With PBE0-D3(BJ)//ωB97X-D3(BJ), we obtain for the dissociative (e,2e) reaction of gas-phase BBr2 leading to neutral BBr and the Br⁺ ion (remark: not checked against measurements) a thermochemical onset at 0 K of 14.84 eV.
With HSE06 on r²SCAN geometries, we obtain for an O atom (bonded to 1 In and 3 Zn; 3.28 Å from the defect) at an O vacancy (charge 0; the missing O was bonded to 1 In and 3 Zn; nearest metals In at 1.6 Å, Zn at 1.8 Å, Zn at 2.2 Å, Zn at 2.6 Å and In at 3.2 Å) in a-InGaZnO4 (remark: such values missed their lab check; a learned potential made the glass) a ¹⁷O quadrupole coupling constant (C_Q) of -2.86 MHz.
Calculations on Zn on B's site in BN [F-43m] (charge +1, 2 unpaired electrons, no free-carrier scattering) with HSE06 (partly with r²SCAN force constants) + T-matrix and Boltzmann transport (remark: the same calculation in r2SCAN missed its lab check on dopants that give free carriers; the defect's scattering is probably a little low; leaves out scattering by the defect's spin or reorientation; rough, as its spin state depends on the k-points) yield a critical defect density nc for a 10% loss of lattice thermal conductivity (LTC) at 300 K of 2.3e+18 cm^-3 and a critical defect density nc for a 50% loss of lattice thermal conductivity (LTC) at 300 K of 4.5e+19 cm^-3.
Calculations on the reaction Si2H6(g) → SiH3* + SiH3* (dissociative adsorption) at two neighbouring atoms of a step's edge (bare Si and bare Si) on 2×1-reconstructed Si(001) with unrebonded SB steps, otherwise H-terminated (4.73 nm² cell) with HSE06-D3(BJ)//r²SCAN+rVV10 (remark: not checked against measurements) yield a ΔE_ads before reaction (negative if bound) of -0.61 eV and a ΔE_rxn from the separated reactants to the product of -2.71 eV.
Calculations on the reaction Si(CH3)3(N(C(CH3)(NCH3))(CH3))* → Si(CH3)2(N(C(CH3)(NCH3))(CH3))* + CH3* on Ru(0001) with r²SCAN+rVV10//rev-vdW-DF2 (remark: the same calculation in rev-vdW-DF2 missed its lab check) yield an Ea from the adsorbed reactant of 0.48 eV and an apparent activation barrier, referenced to the gas-phase reactant of -1.97 eV.
With HSE06, we obtain for a vacancy on Si's site in β-Si3N4 [P63/m] (charge -4) (remark: its small supercell probably lowers the symmetry; a lower structure may have been missed; this charge state may not be the stable one) a distance from the vacancy to the nearest N atom of 1.84 Å, a radial distance r from the vacancy to the 2nd nearest of its neighbouring N atoms of 1.88 Å and a d(vac–N) for the 3rd–4th nearest N atoms of 1.93 Å.
With r2SCAN, we obtain for an O atom (bonded to 2 In and 1 Zn at 1.93 to 2.09 Å) in amorphous In-Ga-Zn oxide (In:Ga:Zn = 2:2:1) (defect-free, quenched sample 3) (remark: such values missed their lab check; a learned potential made the glass) a ¹⁷O quadrupole coupling constant (C_Q) of 5.67 MHz and an EFG asymmetry parameter η of 0.10.
With DD-r²SCAN, we obtain for Os_Hf in monoclinic HfO2 [#14] (in its lowest form at each charge) (remark: not checked against measurements) a relaxation volume in charge state 0 of -0.7 Å³.